r²SCAN predicts that SrMgCl4 (space group I41/a) has a theoretical density of 2.69 g cm⁻³, an E_hull (compound itself excluded from the hull) of 26 meV/atom and a cohesive energy of 3.91 eV/atom.

r²SCAN+rVV10 predicts that FeSbTe (space group P21/c) has a theoretical density of 8.39 g cm⁻³, an E_hull (compound itself excluded from the hull) of 65 meV/atom and a cohesive energy of 3.42 eV/atom. When it is measured, the density is 7.97 g/cm³ (arsenopyrite type, 298 K, X-ray density).

r²SCAN gives La4Pd5Cu2 (space group P2/m) a theoretical density of 8.27 g cm⁻³, an E_hull (compound itself excluded from the hull) of 20 meV/atom, a cohesive energy of 4.70 eV/atom and an electronic DOS g(EF) of 0.50 per eV per atom.

r²SCAN+rVV10 predicts that SrTi(BO3)2 (space group R-3) has a theoretical density of 3.77 g cm⁻³, an E_hull (compound itself excluded from the hull) of 25 meV/atom and a cohesive energy of 6.75 eV/atom.

r²SCAN+rVV10 predicts that La5N4H (space group C2/m) has a theoretical density of 6.82 g cm⁻³, an E_hull (compound itself excluded from the hull) of 2 meV/atom, a cohesive energy of 5.69 eV/atom and an electronic DOS g(EF) of 0.32 per eV per atom.

r²SCAN+rVV10 gives Hg3TeS2 (space group C2) a theoretical density of 8.30 g cm⁻³, an E_hull (compound itself excluded from the hull) of 25 meV/atom and a cohesive energy of 2.00 eV/atom.

r²SCAN gives dolomite-type BaTi(BO3)2 (space group R-3) a theoretical density of 4.18 g cm⁻³, an E_hull (compound itself excluded from the hull) of -8 meV/atom and a cohesive energy of 6.67 eV/atom.

r²SCAN gives AgSn2Te3 (space group Immm) a theoretical density of 6.90 g cm⁻³, an E_hull (compound itself excluded from the hull) of 15 meV/atom, a cohesive energy of 2.90 eV/atom and an electronic DOS g(EF) of 0.36 per eV per atom.

r²SCAN predicts that LiBO2 (space group I-42d) has a theoretical density of 2.90 g cm⁻³, an E_hull (compound itself excluded from the hull) of -25 meV/atom and a cohesive energy of 5.92 eV/atom. Experimentally, LiBO2 (phase not stated) has a density of 2.18 g/cm³ (298 K, monoclinic).

r²SCAN predicts that ScIrSb (space group F-43m) has a theoretical density of 9.49 g cm⁻³, an E_hull (compound itself excluded from the hull) of -81 meV/atom, a cohesive energy of 5.54 eV/atom and an electronic DOS g(EF) of 0.82 per eV per atom.

r²SCAN gives Hf5TiC6 (space group C2/m) a theoretical density of 11.55 g cm⁻³, an E_hull (compound itself excluded from the hull) of 29 meV/atom, a cohesive energy of 7.89 eV/atom and an electronic DOS g(EF) of 0.12 per eV per atom.

r²SCAN+rVV10 gives Y2Ni12P7 (space group P-6) a theoretical density of 7.18 g cm⁻³, an E_hull (compound itself excluded from the hull) of -15 meV/atom, a cohesive energy of 5.23 eV/atom and an electronic DOS g(EF) of 0.47 per eV per atom.

r²SCAN gives D03 Ni3Sn a theoretical density of 9.71 g cm⁻³, an E_hull (compound itself excluded from the hull) of 56 meV/atom, a cohesive energy of 4.38 eV/atom and an electronic DOS g(EF) of 0.65 per eV per atom.

r²SCAN gives GdMgScO4 (space group Pnma) a theoretical density of 5.97 g cm⁻³, an E_hull (compound itself excluded from the hull) of 75 meV/atom and a cohesive energy of 6.51 eV/atom.

r²SCAN+U gives LiHgVO4 (space group Cmcm) a theoretical density of 5.84 g cm⁻³ and an E_hull (compound itself excluded from the hull) of 26 meV/atom.

r²SCAN gives ScPtBi (space group F-43m) a theoretical density of 10.92 g cm⁻³, an E_hull (compound itself excluded from the hull) of -164 meV/atom, a cohesive energy of 5.04 eV/atom and an electronic DOS g(EF) of 0.01 per eV per atom.